First-principles data

* Mn3FeRu12 (Im-3m, cubic): r²SCAN (remark: doubtful) magnetic moment per atom 0.3 μB per atom
* Hf5C4Se (R-3m, rhombohedral): HISS cell volume per atom 14 Å³/atom
* Co2HfZr2S8 (C2/m, monoclinic): PBEsol+SOC calculated energy band gap 0.0 eV
* Pd4AuIn (C2/m, monoclinic), under biaxial strain of +0.8% in the (001) plane: r²SCAN first-shell In bond distance (max.) 2.867 angstrom, strain component in the direction normal to (001) -1.077 %
* Y5AgSe8 (I-4, tetragonal), sheared by +1.12% between the [001] and [100] axes: SevenNet-0 (machine-learned potential) strain energy E_s 0.149 meV/atom, τ 0.178 GPa
* CuAl8 (I4/mmm, tetragonal): HSE12s DOS within ~0.2 eV of E_F 0.287 states/eV per atom, Voigt–Reuss–Hill shear modulus 46.29 GPa, VRH-averaged elastic modulus E 118.2 GPa, elastic stiffness c11 154.8 GPa, elastic stiffness c12 57.69 GPa, elastic stiffness c13 54.31 GPa
* Zr3NbMg2C2 (P-3m1), P3m1 order with 0% unlike pairs: r²SCAN DOS within ~0.4 eV of E_F 0.642 states/eV per atom, E_rel (reference: P3m1 ordering, 17% unlike pairs) 0.626 meV/atom
* VWB4 (Pmmm, orthorhombic), uniaxial strain ∥ [100]: +1%: PET-MAD-S 1.6 (machine-learned potential) cell volume per atom 8 Å³/atom
* TiNbAlC (P-3m1, trigonal), ordered P-3m1 structure with 17% unlike-atom pairs: SevenNet-0 (machine-learned potential) ΔH_f -0.7 eV/atom
* Au3Hg4 (I4/mmm): r²SCAN volumetric mass density 15.69 g/cm³, average nearest-neighbor distance 2.838 angstrom, a-axis length 3.838 angstrom, c-axis length 20.03 angstrom, average of the 12 shortest interatomic distances from the Hg site 3.164 angstrom
* MgTaRu2 (P4/mmm, tetragonal): RPA@r²SCAN (remark: doubtful: it includes the strain energy of another functional's geometry) ΔH_f -0.3 eV/atom
* C12H9NOS2 (P2_1/c, monoclinic): r²SCAN+D3(BJ) first-shell H bond distance (max.) 1.091 angstrom
* MgCoZn4O6 (P3): r²SCAN highest spin moment of any atom 2.601 μ_B
* ordered TiGa0.75Al0.25 (Pmm2, orthorhombic), with the lattice vectors of Zr4Ga3Al: r²SCAN average nearest-neighbor distance 2.714 angstrom, average of the 7 shortest interatomic distances from the Ti site 2.864 angstrom
* Sr4PSbICl (P1): HSE calculated energy band gap 1.7 eV
* Ag2CdS2 (P2_1/c, monoclinic): PET-OMAD-S (machine-learned potential) cell volume per atom 20 Å³/atom
* Ag2Li2TiS4 (I-42m): PET-OMat-S (machine-learned potential) Voigt–Reuss–Hill shear modulus 15.36 GPa, VRH-averaged elastic modulus E 40.68 GPa, elastic stiffness c11 64.47 GPa, elastic stiffness c12 23.87 GPa, elastic stiffness c13 30.05 GPa, elastic stiffness c33 51.37 GPa
* PuPd3C (Pm-3m, cubic): GGA-PBEsol (remark: without LO-TO splitting) top zone-centre optical mode 401 1/cm
* Ti2MoN3 (Immm, orthorhombic): LAK DOS within ~0.2 eV of E_F 0.406 states/eV per atom
* V5AlC2 (Immm, orthorhombic): HSE calculated energy band gap 0.0 eV
* HfVO4 (C2/m, monoclinic): PET-OMat-S (machine-learned potential) incompressibility 152 GPa
* K2PdHg2Cl8 (C2/m, monoclinic), under biaxial strain of +1.5% in the (100) plane: r²SCAN (remark: doubtful) effective mass of electrons 1.70 m0
* WRu5Al4 (P4/mmm, tetragonal), under 5 GPa pressure: PET-OMat-S (machine-learned potential) cell volume per atom 14 Å³/atom
* CrIr (P4/mmm, tetragonal): GGA-PBEsol magnetic moment per atom 0.0 μB per atom
* C13H10N4O5 (C2), +3% biaxial strain in the (010) plane, other dimensions held: HISS calculated energy band gap 3.4 eV
* Ti2NbVO8 (Pmmm, orthorhombic): GGA-PBEsol ΔH_f -2.8 eV/atom
* Pb2ZnWO6 (lead zinc tungstate) (Fm-3m, cubic): CHGNet 0.3.0 (machine-learned potential) wavenumber of the lowest-lying optical phonon at the Brillouin zone centre (negative if imaginary) -165.4 1/cm
* Zr5Al2B3 (R-3m, rhombohedral), with the lattice vectors of Zr5Al2C3: MS1 DOS within ~0.2 eV of E_F 0.666 states/eV per atom
* Y6AsP4Bi (C2/m), +0.8% uniaxial strain along [001]: LDA DOS within ~0.4 eV of E_F 0.158 states/eV per atom
* Cd2Pd6B (Fm-3m, cubic): HSE03 calculated energy band gap 0.0 eV
* CsPb2F5 (I4/mmm, tetragonal): r²SCAN+rVV10 elastic stiffness c13 11.32 GPa, elastic stiffness c33 46.49 GPa, elastic stiffness c44 6.41 GPa, ν_VRH 0.329
* Hf2SnS5Se (P3m1, trigonal), under biaxial strain of +1.5% in the (0001) plane: HSE06+D3 calculated E_g^dir 2.298 eV, harmonic mean of the directional hole effective masses 0.335 m0, strain energy E_s 4.993 meV/atom, average in-plane stress (tensile positive) 2.313 GPa